DFT results

At the r2SCAN+rVV10//rev-vdW-DF2 level, the reaction SiBrI2* → SiBrI* + I* on Si-terminated tetragonal WSi2(112) (remark: the same calculation in rev-vdW-DF2 missed its lab check) shows an energy barrier for the surface reaction from the adsorbed initial state of 0.03 eV.
According to RPBE//r2SCAN+rVV10, the reaction CH3* + H* → CH4(g) (recombinative desorption) at two neighbouring top atoms (B-CH3 and Ga-H) on otherwise hydrogen-covered GaN(0001) surface (H on three top atoms in four, 1.05 nm² cell) (remark: r2SCAN+rVV10 missed its lab check on barriers) has an activation energy referenced to an intermediate of 2.22 eV and an E$_a$,rev (from an intermediate) of 2.55 eV.